DFT results

Task: estimate the DFT-PBEsol result for the In monomer at an A step (square microfacet) on Pd(111).
Answer: distance to the nearest Pd atom (at the step's foot) 2.68 Å, Bader charge (at the step's foot) 0.60 e and magnitude of its Hirshfeld spin moment (at the step's foot) 0.00 μB